Simulation summary

PBE+D3(BJ) gives a sheet of Al$_{2}$GaInSe$_{3}$Te (Cm) (number of layers: 4) (remark: doubtful) an ionization potential of 5.57 eV. PET-OMat-S (machine-learned potential) predicts that AlB$_{3}$Cr (Cm) has a bulk modulus of 212 GPa. DFT (PBEsol) predicts that Zn substituting for In in Pt5InP (P4/mmm) (1 in 4) has a lattice constant a of 3.928 Å, a lattice constant c of 6.962 Å, a mean distance from the doped site to its 12 nearest neighbours of 2.792 Å and a change in volume per atom of -1.230 %. DFT (PBE) gives a (11$\bar{2}$0)-oriented Pb$_{2}$STe surface (R$\bar{3}$m) (thickness t = 4.4 Å) a theoretical band gap of 1.52 eV. MACE-MPA-0 (machine-learned potential) predicts that Al$_{3}$IrPt (P3m1) has a volume of 16.1 Å³ per atom. PET-OMAD-S (machine-learned potential) predicts that AlAs$_{5}$Ga$_{3}$In (Cm) has an energy of formation of -0.30 eV per atom. DFT (PBEsol) predicts that CoCrSi$_{2}$ (P2$_{1}$) has a density of states within about 0.2 eV of the Fermi level of 0.788 states/eV per atom, a spin polarisation near the Fermi level of -12.47 % and a largest spin moment on one atom of 0.408 μB. HSE06@PBE predicts that rock-salt PbSe has a theoretical smallest direct gap of 0.757 eV. Experiment gives PbSe (Fm-3m) a smallest direct gap of 0.29 eV (rocksalt, 300 K). DFT (PBE) predicts that Sr4SeS3 (Pm-3m) has a density of 3.798 g/cm³, a mean distance to the nearest neighbour of 3.063 Å, a lattice constant a of 6.125 Å, a mean distance from S to its 6 nearest neighbours of 3.063 Å and a mean distance from Se to its 6 nearest neighbours of 3.063 Å. r²SCAN+D3(BJ) gives Ga3Al3AsP2Sb3 (P31m) (remark: doubtful: it includes the strain energy of another functional's geometry) an energy of mixing from GaAlAsSb and GaAlPSb in the P3m1 structure of -1.242 meV/atom. DFT-LDA gives GeSn (R$\bar{3}$m) (remark: doubtful) a density of states within about 0.2 eV of the Fermi level of 0.023 states/eV per atom. DFT (PBEsol) gives a neutral Cs vacancy defect (Vac$_\text{Cs}$) in BiCs$_{2}$F$_{6}$Na (P4/mmm) (30-atom supercell, elemental reference states) a defect formation energy of 5.49 eV.